Calculated properties

Calculations on Ca9Pd in P63/mcm with r2SCAN meta-GGA yield an incompressibility of 19 GPa. With r²SCAN+rVV10, we obtain for Ag2CuTaSe4 in P-42m a modulus of rigidity (G) of 13 GPa and an elastic modulus (E) of 34 GPa. With r2SCAN meta-GGA, we obtain for YAuO2 in R-3m a net magnetic moment μ of 0.00 Bohr magnetons per atom. Calculations on Li8Ta3W2Sb5O30 in P1 with r2SCAN meta-GGA yield a heat of formation of -2.24 eV atom⁻¹. Calculations on RuOs in Pmma (spin-orbit: if heavy) with Eliashberg theory (on r²SCAN's linear response, with PBEsol's spin-orbit correction) yield a clean-limit coherence length (r2SCAN, with any SOC correction) of 1611 nm and a product λ⟨ω²⟩ of EPC constant and mean square phonon frequency in r2SCAN, with any SOC correction of 218 meV². With r2SCAN meta-GGA, we obtain for PbNd3Sn3TaO14 in P21 a LTC in the direction of easiest heat flow at 300 K from the phonon Boltzmann equation at the r2SCAN level of 1.55 W/(m·K). Calculations on HoB12 in Fm-3m with r²SCAN with the coupling to phonons yield a r2SCAN Sommerfeld coefficient of 2.89 mJ/(mol K²). With r²SCAN+U, we obtain for RbMnHfF7 in Cmcm a heat of formation of -3.61 eV atom⁻¹. With r²SCAN+rVV10, we obtain for the (10-11) face of PF3 (phosphorus trifluoride) in P63mc a surface energy of 0.13 J m-2. Calculations on BaCu2SiTe4 in P3121 (temperature: 300) with Boltzmann equation in PET-MAD, on a structure that the potential relaxed and DFT didn't yield a directionally averaged lattice contribution to the thermal conductivity at 300 K (MLFF + BTE) of 1.11 W/(m·K), a MLIP-BTE lattice thermal conductivity κL in the best-conducting direction at 300 K of 1.17 W/(m·K), a lowest directional lattice thermal conductivity at 300 K from the Boltzmann transport equation with a machine-learning interatomic potential of 1.08 W/(m·K), a κL,max/κL,min at 300 K (MLIP, BTE) of 1.08, a mean phonon thermal conductivity κph at 300 K for isotopically pure material (Boltzmann transport, machine-learned force field) of 1.13 W/(m·K) and a mean ratio of phonon linewidth to phonon frequency at 300 K from the Boltzmann equation with MLIP force constants of 2.42 %. With r2SCAN meta-GGA, we obtain for Co2Ga3 in P-3m1 a calculated bandgap of 0.00 eV. Calculations on TlCuCd2Sb2Se6 in I-42m (temperature: 300) with Boltzmann equation in PET-MAD, on a structure that the potential relaxed and DFT didn't yield a fractional contribution of the wave-like channel to κph at T = 300 K from the BTE using a machine-learning potential (MLP) of 39.81 %, a 4-phonon scattering normalised by total scattering for heat-transporting modes at 300 K (phonon Boltzmann equation, MLFF) of 17.4 %, a phonon mean free path at 50% cumulative lattice thermal conductivity at 300 K (BTE, machine-learning potential) of 5.2 nm, a lattice contribution to the a-axis thermal conductivity at 300 K (MLFF + BTE) of 0.33 W/(m·K), a BTE-calculated LTC along the b axis at 300 K using a machine-learning force field (MLFF) of 0.33 W/(m·K) and a lattice thermal conductivity along the c axis at 300 K (BTE, MLIP) of 0.36 W/(m·K).